{"formula": "KCr4O8", "sg": "I4/m", "case": "(100) surface, ending in half a plane of K over O", "xc": "r2SCAN", "K surface-atom displacement along the outward normal, referenced to the slab center [Å]": -0.41}